Computed values

Compound & Symmetry & System & Functional & Remark & Density of states within about 0.2 eV of the Fermi energy [states/eV per atom] \\
\hline
monoclinic HfZr₂STe₅ & Cm, No. 8 & - & HSE06+D3(BJ) & - & 0.112 \\
hexagonal Mg₃La (0001) & P6₃/mmc, No. 194 & 10.5 Å film & DFT (PBEsol) & doubtful & 0.832 \\